{"formula": "ordered CaSe0.5S0.5", "sg": "R-3m", "xc": "r2SCAN+rVV10", "magnetic moment [μB/atom]": 0.00}
{"formula": "LiMo2Ga3", "sg": "P4132", "xc": "r2SCAN", "magnetic moment [μB/atom]": 0.00}
{"formula": "zinc hydroxide fluoride (Zn(OH)F)", "sg": "Pnma", "xc": "r2SCAN+rVV10", "magnetic moment [μB/atom]": 0.00}
{"formula": "P15S2", "sg": "P-1", "xc": "r2SCAN+rVV10", "magnetic moment [μB/atom]": 0.00}
{"formula": "CsAgZrS3", "sg": "P21/m", "xc": "r2SCAN", "magnetic moment [μB/atom]": 0.00}
{"formula": "Ag11GaMoAs3Se16", "sg": "Pm", "xc": "r2SCAN+rVV10", "magnetic moment [μB/atom]": 0.00}
{"formula": "CuMg11Ni12O24", "sg": "C2/m", "xc": "r2SCAN+U", "magnetic moment [μB/atom]": 0.00}
{"formula": "NaHf3N4", "sg": "P63/mmc", "xc": "r2SCAN", "magnetic moment [μB/atom]": 0.00}
{"formula": "Cs2Ba2TiNb2O10", "sg": "Cmcm", "xc": "r2SCAN", "magnetic moment [μB/atom]": 0.00}
{"formula": "KTaN2", "sg": "Cmce", "xc": "r2SCAN", "magnetic moment [μB/atom]": 0.00}
{"formula": "NaCuSnTe2", "sg": "Pnma", "xc": "r2SCAN+rVV10", "magnetic moment [μB/atom]": 0.00}
{"formula": "NaInSnTeSe6", "sg": "C2", "xc": "r2SCAN+rVV10", "magnetic moment [μB/atom]": 0.00}